{"formula": "Ba3CaAu2", "sg": "C2/m", "xc": "r2SCAN", "nearest neighbours (Ca–Au) [Å]": 3.05, "nearest neighbours (Ba–Au) [Å]": 3.28}
{"formula": "Y2Mg17Ru4", "sg": "I-42m", "xc": "r2SCAN", "nearest neighbours (Y–Ru) [Å]": 2.56, "nearest neighbours (Mg–Ru) [Å]": 2.68, "nearest neighbours (Mg–Mg) [Å]": 2.91}